Simulation summary

Crystal & Case & Theory & Internuclear distance of the scissile Y–O bond to the leaving group [Å] \\
\hline
intermediate in the aqueous cleavage of the Y-O bond of Y(OH)2(H2O)-OY(OH)2(H2O) (a cluster model of Y2O3) by H2O2 (keeping its O-O bond) & 3 further explicit waters, etchant at 1 mol/L, a path on which the metal first binds the new group; at this point: with the bond whole and a new group other than water on the metal & B3LYP-D4/C-PCM & 2.261 \\